Computed values

MgO (magnesium oxide), Pd substituting for Mg (Pd_{Mg}), charge +2 by PBEsol => nearest-neighbor Pd–O distance (6 O atoms) 2.02 angstrom, k_stretch(Pd–O) for the 6 nearest O atoms 9.9 eV/Å²
NiSi₂ (nickel silicide) (Fm-3m, no. 225), interstitial H atom (Hᵢ), another low site, H next to 1 Ni and 2 Si, 1.39 Å from the nearest ideal Si site by r²SCAN (remark: not checked against measurements) => ZPE-uncorrected site energy measured from the r2SCAN-preferred hydrogen site (coordination of 8 Si and 6 Ni) 0.14 eV
Hf₀.₅Zr₀.₅O₂ in the polar orthorhombic Pca2_1 structure with Al replacing 6.25% and Ti replacing 3.12% of the cations, charge-balanced by vacancies on 1.56% of the O sites, stress-free, one quasi-random Zr15Hf14Al2TiO63 cell by HSE06 (remark: not checked against measurements) => computed energy gap (counting any defect levels) 5.07 eV
beta-YF₃, Ca substituting for Y (Ca_{Y}) by DD-RSH-CAM => shortest Ca–F bond length, q = +1 2.24 angstrom, magnitude of the Ca displacement from its lattice site for defect charge +1 0.44 angstrom, shortest Ca–F bond length, q = 0 2.27 angstrom, magnitude of the Ca displacement from its lattice site for defect charge 0 0.15 angstrom, shortest Ca–F bond length, q = -1 2.36 angstrom, magnitude of the Ca displacement from its lattice site for defect charge -1 0.06 angstrom
MoN (Pnma), K migration by the vacancy mechanism, on Mo's site, paired with a vacancy of Mo, axes b < c < a by optB86b-vdW on r2SCAN geometries (remark: the same calculation in r2SCAN missed its lab check; the perfect host can distort, which makes this less sure; a structure wasn't relaxed in its final electronic state) => diffusion activation energy at constant vacancy concentration 2.33 eV
the aqueous cleavage of the Ti-O bond of Ti(OH)F2-OTi(OH)3 (a cluster model of TiO2) by HF with H3O⁺, 3 further explicit waters, etchant at 1 mol/L, its parts already together, a path on which the metal first binds the new group by LC-ωPBE-D3(BJ)/SMD//B3LYP-D4 (remark: this method missed its lab check; the change with temperature is unreliable; the metal has fewer neighbors than in many solids, so may react far more easily than its film; the metal may hold too few waters; ωB97M-V's barriers on metals are below measured ones; forms with a further bridge, which can be much lower, were left out) => log10 of the pseudo-first-order Eyring rate constant per bond in s⁻¹ at 80 °C and 1 mol/L preassociated etchant 4.7
SiC (F-43m, no. 216), Cu substituting for Si at the Si-core Lomer edge dislocation, Burgers vector 1/2⟨110⟩, line along ⟨110⟩, glide plane (001), core structure: 5/7 ring, one defect per 12.3 Å of line by HSE06 on r2SCAN geometries (remark: not checked against measurements; the crystal between the cell's cores is strongly sheared) => ground-state charge of the core-segregated defect with E_F at the middle of the band gap -1 e, most stable charge state in the bulk with the Fermi level at mid-gap 0.00 e, +1/0 charge-state transition energy at the dislocation core, referenced to the bulk valence band edge 0.83 eV, 0/-1 charge-state transition energy at the dislocation core, referenced to the bulk valence band edge 0.98 eV, -1/-2 charge-state transition energy at the dislocation core, referenced to the bulk valence band edge 1.96 eV, +1/0 charge-state transition energy in the bulk crystal, away from the dislocation, referenced to the bulk valence band edge 0.16 eV
amorphous In-Ga-Zn-O (In:Ga:Zn = 1:4:1), O atom (bonded to 3 Ga and 1 Zn; 2.91 Å from the defect) at interstitial H (charge -1; as a hydroxyl; nearest metals Ga at 2.3 Å, Ga at 2.5 Å, Ga at 2.5 Å, Ga at 2.9 Å and In at 3.3 Å) by LAK on r2SCAN geometries (remark: such values missed their lab check; a learned potential made the glass; metals trap two of the electrons, and in HSE06 such forms are almost never as stable as charge +1; includes a lasting rearrangement of the glass) => nuclear quadrupole coupling constant C_Q of ¹⁷O -2.19 MHz
InP(110) (clean surface), reaction Zn(C2H5)2(g) → ZnC2H5* + C2H5* (dissociative adsorption; ZnC2H5 goes to the P atom and C2H5 to the In atom) at two bonded surface atoms (bare In and bare P), 1.47 nm² cell by r2SCAN+rVV10 (remark: so low a frequency is only rough) => transition-state ν_imag (lower bound) 74 cm⁻¹
bare Ge(100), with buckled dimers (p(2×2)), Cl atom (bonded to Zr, and to Ge of the surface) of intact adsorbed ZrCl4, coverage 0.78 per nm² by PBEsol ΔSCF on r2SCAN+rVV10 geometries (remark: its lab check passed, but had no case like this) => Cl 2p3/2 binding energy (referenced to the vacuum level of the adsorbate-free surface, calibrated to one measured line) 203.95 eV
ordered PbZr₀.₅Ti₀.₅O₃ (R3m, no. 160), Nb substituting for Pb (Nb_{Pb}), on the 3a site with 9 O neighbours at a mean 2.77 Å by DD-RSH-CAM => shortest Nb–O bond length, q = +3 1.87 angstrom, magnitude of the Nb displacement from its lattice site for defect charge +3 0.81 angstrom, shortest Nb–O bond length, q = +2 1.95 angstrom, magnitude of the Nb displacement from its lattice site for defect charge +2 0.98 angstrom, shortest Nb–O bond length, q = +1 2.05 angstrom, magnitude of the Nb displacement from its lattice site for defect charge +1 0.89 angstrom
a-In-Ga-O (cation ratio In:Ga = 1:5), O atom (bonded to 3 Ga; 3.05 Å from the defect) at an O vacancy holding one H (charge -1; as H on metal; the missing O was bonded to 3 Ga; nearest metals Ga at 1.8 Å, Ga at 1.8 Å, Ga at 2.0 Å, Ga at 3.3 Å and Ga at 3.6 Å) by HSE06 on r2SCAN geometries (remark: such values missed their lab check; a learned potential made the glass; metals trap two of the electrons, and in HSE06 such forms are almost never as stable as charge +1) => nuclear quadrupole coupling constant C_Q of ¹⁷O 6.94 MHz
CHCHCC adsorbed on the Si/Ti termination of Ti₅Si₃(0001) by rev-vdW-DF2 (remark: the program warned about an electronic state) => minimum bond length from adsorbed-species carbon to surface silicon 1.83 angstrom, minimum bond length from adsorbed-species carbon to surface titanium 2.08 angstrom, longest C-C bond length in the adsorbate 1.44 angstrom, adsorbate C–H bond length 1.10 angstrom
rearranged form of bare monoclinic HfO2(001), then modified (O replaced by 2 Cl: 2.8 per nm²), recoil ejection of HfCl from the surface, kick along the outward normal to the group HfCl as a whole with ligands that it shared with its neighbours, which has 4 Hf-O, 1 Hf-Cl and 1 Cl-Hf bonds to the surface and whose Hf lies 3.39 Å below the highest atom, 1.06 nm² cell at 0 K, one trajectory after a recoil of 17.78 eV, the departing fragment being the kicked atoms with any ligands that hung on them, less any that have broken away by r2SCAN molecular dynamics (remark: may be off, as the trajectory didn't conserve energy well) => perpendicular kinetic energy of the ejecting fragment, t = 141.91 fs 2.80 eV, perpendicular kinetic energy of the ejecting fragment, t = 174.72 fs 2.76 eV, perpendicular kinetic energy of the ejecting fragment, t = 204.72 fs 2.97 eV, perpendicular kinetic energy of the ejecting fragment, t = 237.72 fs 2.85 eV, perpendicular kinetic energy of the ejecting fragment, t = 267.72 fs 2.41 eV, perpendicular kinetic energy of the ejecting fragment, t = 305.36 fs 1.49 eV
Pd2Si (P-62m), In on Pd's site, the lowest of the inequivalent sites, rich limits set by the pure elements or spontaneous vacancies, ignoring other compounds by PBEsol on r2SCAN geometries (remark: not checked against measurements) => solution energy of In under Pd-rich conditions, relative to bulk In 1.25 eV, solution energy of In under Si-rich conditions, relative to bulk In 0.10 eV
TS2 of aqueous F⁻ etching of the Si-N bond in Si(OH)₃-NHSi(NH₂)₃, a silicon nitride cluster, 3 further explicit waters, etchant at 1 mol/L, associative path; at this point: 2 H transfers by B3LYP-D4/C-PCM => Si(central)–N(leaving) bond length 1.904 angstrom, imaginary frequency magnitude 1016 cm⁻¹
Al(111) with no preadsorbed species, band of the bend of CH bonded to two C and Ru (mixed with the C-C stretch of CH bonded to two C and Ru; the highest in wavenumber of 6 such; 2 modes per cell) at the reacting site after the step RuCp2 → Ru(C5H5)* + C5H5*, 1.1 nm² cell by r2SCAN+rVV10 (remark: such values missed their lab check in r2SCAN+rVV10; the product may have lower forms) => harmonic wavenumber of the lowest mode in the band 1432 cm⁻¹, harmonic vibrational frequency of the band's highest mode 1440 cm⁻¹
the fourth transition state in the aqueous cleavage of the Ge-N bond of GeF3-NH2 (a cluster model of the oxidised surface of a nitride of Ge) by water, 3 further explicit waters, in pure water, associative path; at this point: Ge-O forms by ωB97M-V/SMD//B3LYP-D4 => WBI of the Ge–N bond to the leaving group 0.52, intrinsic atomic orbital partial charge on the central germanium atom 1.86 e, partial charge on the leaving nitrogen from intrinsic atomic orbital analysis -0.75 e, Wiberg index of the developing Ge···O bond 0.05
solid Fe(C6H4N)(C5H5) (C6H4N has SMILES [N-]=C=C1C=CC=C1), molecular crystal, space group P212121, 4 formula units per primitive cell by PBE0-D4//rev-vdW-DF2 (remark: the same calculation in rev-vdW-DF2 missed its lab check on differences between like compounds) => E_sub (no ZPE or thermal corrections) 92.9 kJ/mol, enthalpy of sublimation at 298 K 87.2 kJ/mol, static sublimation energy (D4 dispersion term only) 84.6 kJ/mol
AlN(0001) with 75% F coverage relative to the top-layer Al sites, F atom (bonded to W; F-W 1.83 Å) of intact adsorbed WF6, coverage 1.00 per nm² by r2SCAN+rVV10 (remark: the slab has an unscreened polarization field; a bond of the surface opens) => height along the surface normal, measured from the adsorbate-free slab's topmost heavy atom 3.3 angstrom
near-surface B out-diffusion in Cu(100), 1.7 B atoms/nm², from its most stable site 2.15 to 4.3 Å deep to that up to 2.15 Å deep by RPBE + harmonic transition-state theory on rescaled rev-vdW-DF2 geometries and vibrations (remark: not checked against measurements; a whole plane shifted sideways, so it may depend on the slab's size) => common logarithm of the first-order rate constant (s⁻¹) at 200 °C 6.7, common logarithm of the first-order rate constant (s⁻¹) at 300 °C 7.8, common logarithm of the first-order rate constant (s⁻¹) at 400 °C 8.6
a-Ga-Zn-O (cation ratio Ga:Zn = 5:1), Ga atom (bonded to 5 O; to 4 O without the defect; 3.95 Å from the defect) at an O vacancy (charge +2; the missing O was bonded to 3 Ga; nearest metals Ga at 2.2 Å, Ga at 2.3 Å, Ga at 2.4 Å, Ga at 2.9 Å and Ga at 3.3 Å) by LAK on r2SCAN geometries (remark: such values missed their lab check; a learned potential made the glass) => ⁷¹Ga C_Q -15.2 MHz
clean Si(100)-p(2×2) buckled-dimer surface after addition of 3.4 HBr per nm², recoil ejection of SiBr from the surface, kick along the outward normal to the group SiBr as a whole, which has 3 Si-Si bonds to the surface and whose Si lies 2.07 Å below the highest atom, 1.18 nm² cell at 0 K, one trajectory after a recoil of 19.03 eV by r2SCAN molecular dynamics => net rise of the SiBr over the first 9.03 fs 0.52 angstrom, net rise of the SiBr over the first 18.41 fs 1.04 angstrom, net rise of the SiBr over the first 28.05 fs 1.53 angstrom, net rise of the SiBr over the first 38.02 fs 2.02 angstrom, net rise of the SiBr over the first 50.14 fs 2.57 angstrom, net rise of the SiBr over the first 61 fs 3.05 angstrom
zincblende ZnS with 4.17% Ca cation substitution, stress-free, one quasi-random Zn46Ca2S48 cell by PBEsol (remark: not checked against measurements) => lattice parameter a 5.391 angstrom